According to DFT-r2SCAN, BaMn3S4 (P2/c) has a mass density of 3.53 g/cc, an energy above the lowest-energy combination of other phases of 35 meV/atom and an E_coh of 4.37 eV atom⁻¹.
At the r2SCAN+U level, CuMgSiO4 (P42/m, #84) shows a mass density of 3.46 g/cc.